DFT results

compound & space group & theory & magnetic moment per atom [μB/atom] \\
\hline
Ga7 Te10 & R32 & r2SCAN+rVV10 & 0.00 \\
Ni1 P1 Ti1 & Pnma & r2SCAN & 0.00 \\